Simulation summary

InS2Se2V in Cm, #8, uniaxial strain ε = +0.75% along [001]
functional: PBE+D3(BJ)
cell volume per atom: 21.9 Å^3/atom

NbSi8Ti4Zr3 in Pmm2, #25, biaxial ε_∥ = -1.6%, (001) plane
functional: MACE-MPA-0 (machine-learned potential)
strain energy E_s: 7.895 meV/atom
average in-plane stress (tensile positive): -5.063 GPa